Simulation summary

rhombohedral Sb2Po2S (space group R-3m) by r²SCAN+D4 -> E_f -0.12 eV per atom
triclinic AuSb4P5 (space group P1) by r²SCAN+rVV10 -> E_f 0.02 eV per atom
triclinic ScTaO3S (space group P-1) by r²SCAN+rVV10 -> E_f -2.97 eV per atom
orthorhombic Ag3VO4 (space group Pnma) by HSEsol -> E_f -1.13 eV per atom
tetragonal ordered MgFeSn0.5Ge0.5 (space group P4mm) by GGA-PBEsol -> E_f -0.09 eV per atom
CuGeC (space group P3) by r²SCAN -> E_f 0.12 eV per atom
Zr2VAl3 (space group P63/mmc) by r²SCAN -> E_f -0.52 eV per atom
trigonal Cs3BI6 (space group P3) by r²SCAN -> E_f -1.06 eV per atom
triclinic Ti3SiO6 (space group P-1) by r²SCAN+U -> E_f -3.02 eV per atom
rhombohedral Sn4As2Se (space group R3m) by r²SCAN+rVV10 -> E_f -0.15 eV per atom
tetragonal Y2Mn2O3Se2 (space group I4/mmm) by r²SCAN -> E_f -2.49 eV per atom
trigonal CdAl3Sb5 (space group P3m1) by r²SCAN+rVV10 -> E_f -0.12 eV per atom
Pt2CrTiO6 (space group P2/m) by r²SCAN+U -> E_f -1.76 eV per atom
W4Ge3 (space group C2/m) by r²SCAN -> E_f 0.12 eV per atom
cubic Ca21Bi8Br18 (space group Fm-3m) by HSEsol -> E_f -1.72 eV per atom
rhombohedral CsLiMgH4 (space group R3m) by r²SCAN -> E_f -0.34 eV per atom